First-principles data

When WMoSe<sub>4</sub> (space group P-6m2) is calculated with DFT-HSE06, the in-plane ⟨m<sub>h</sub>*⟩ (HSE06) is 0.37 m0.